First-principles data

Compound; Symmetry; Case; Method; Remark; Result
cubic LuScAuGa; F-43m, cubic; -; PET-OMat-S (machine-learned potential); -; volume 21 Å³ per atom
InGaSe2; -; two-dimensional (2D) nanosheet, uniaxially strained by +3.2% along a shortest lattice vector, transverse dimensions unchanged; HSE03; doubtful; electron affinity 4.5 eV
rhombohedral CuCo2O4; R3m, rhombohedral; +3% [0001] uniaxial strain; DFT (PBEsol); -; net magnetic moment 0.2 μB per atom
tetragonal La3TiAl2O9; P4/mmm, tetragonal; -; DFT (PBEsol); -; "lattice constant a 3.822 Å; lattice constant c 11.47 Å; density 6.567 g/cm³; mean distance to the nearest neighbour 2.048 Å"
tetragonal TiIrCo2; P4/mmm, tetragonal; (110) plane strained biaxially by +1%; DFT (PBEsol); -; "density of states within about 0.2 eV of the Fermi level 1.113 states/eV per atom; mean Fermi velocity 2.973 10⁵ m/s; energy relative to the unstrained cell 3.703 meV/atom; mean in-plane stress, positive in tension 5.211 GPa"
rhombohedral Zn7Se2Te5; R3m, rhombohedral; (0001) plane strained biaxially by -2.4%; PET-OMat-S (machine-learned potential); -; volume 27 Å³ per atom
CsCl-type AuCd; -; -; DFT (PBEsol); -; bulk modulus 116 GPa
rhombohedral ScGa2AlO6; R3, rhombohedral; -; DFT (PBE); -; volume 10 Å³ per atom